{"compound": "GdNiGa4", "space_group": "Cmcm", "method": "r2SCAN meta-GGA", "highest magnetic moment on any atom [μB]": 7.06, "volume magnetization μ0M [T]": 0.00, "magnitude of the spin polarisation P at the Fermi energy [%]": 0.0, "energy of the lowest non-ferromagnetic order relative to the ferromagnetic state [meV per magnetic atom]": -8}
{"compound": "ThMnGe3", "space_group": "I4mm", "method": "r2SCAN meta-GGA", "highest magnetic moment on any atom [μB]": 1.95, "volume magnetization μ0M [T]": 0.17, "magnitude of the spin polarisation P at the Fermi energy [%]": 24, "energy of the lowest non-ferromagnetic order relative to the ferromagnetic state [meV per magnetic atom]": 50}
{"compound": "Ba2RhIrSb2", "space_group": "P-4m2", "method": "r2SCAN+rVV10", "remark": "the magnetic order is undecided", "highest magnetic moment on any atom [μB]": 0.41, "volume magnetization μ0M [T]": 0.05, "magnitude of the spin polarisation P at the Fermi energy [%]": 26, "energy of the lowest non-ferromagnetic order relative to the ferromagnetic state [meV per magnetic atom]": 0.9}
{"compound": "SrCu2(BO3)2 (SCBO)", "space_group": "I4/mcm", "method": "r2SCAN meta-GGA", "highest magnetic moment on any atom [μB]": 0.65, "volume magnetization μ0M [T]": 0.00, "energy of the lowest non-ferromagnetic order relative to the ferromagnetic state [meV per magnetic atom]": -18}
{"compound": "C15b LaMgNi4", "method": "r2SCAN meta-GGA", "highest magnetic moment on any atom [μB]": 0.24, "volume magnetization μ0M [T]": 0.10, "magnitude of the spin polarisation P at the Fermi energy [%]": 58, "energy of the lowest non-ferromagnetic order relative to the ferromagnetic state [meV per magnetic atom]": 6}
{"compound": "Lu3NiGa", "space_group": "C2/m", "method": "r2SCAN meta-GGA", "highest magnetic moment on any atom [μB]": 0.11, "volume magnetization μ0M [T]": 0.07, "magnitude of the spin polarisation P at the Fermi energy [%]": 11, "energy of the lowest non-ferromagnetic order relative to the ferromagnetic state [meV per magnetic atom]": 15}
{"compound": "Th2SbO2", "space_group": "I4/mmm", "method": "r2SCAN meta-GGA", "highest magnetic moment on any atom [μB]": 0.13, "volume magnetization μ0M [T]": 0.11, "magnitude of the spin polarisation P at the Fermi energy [%]": 83, "energy of the lowest non-ferromagnetic order relative to the ferromagnetic state [meV per magnetic atom]": 131}
{"compound": "Gd3Ni", "space_group": "Cmcm", "method": "r2SCAN meta-GGA", "highest magnetic moment on any atom [μB]": 7.29, "volume magnetization μ0M [T]": 2.55, "magnitude of the spin polarisation P at the Fermi energy [%]": 36, "energy of the lowest non-ferromagnetic order relative to the ferromagnetic state [meV per magnetic atom]": 22}